First-principles data

Compound; Space group; Functional; Result
AuMo2S4Br; Pmc2_1; r2SCAN+rVV10; computed minimum vertical gap between the valence and conduction bands 1.14 eV
Pb3(PF6)F5; P1; HSE06; computed minimum vertical gap between the valence and conduction bands 6.41 eV
CdVAsO6; Cm; HSE06; computed minimum vertical gap between the valence and conduction bands 3.53 eV
alpha-BeSO4; -; HSE06; computed minimum vertical gap between the valence and conduction bands 9.35 eV
MgRhF7; Imma; HSE06; computed minimum vertical gap between the valence and conduction bands 2.29 eV
KMoF3; I4/mcm; HSE06; computed minimum vertical gap between the valence and conduction bands 2.44 eV
Gd4C2H2Se; R-3m; r²SCAN; computed minimum vertical gap between the valence and conduction bands 0.43 eV
RbHgAuI6; I-4m2; HSEsol; "computed minimum vertical gap between the valence and conduction bands 1.53 eV; density 4.74 g/cm3; ΔE vs. competing phases 81 meV per atom"